DFT results

formula & space group & method & electron effective mass [m_e] \\
\hline
Sr3Zr2O7 & I4/mmm & DFT-PBEsol & 0.51 \\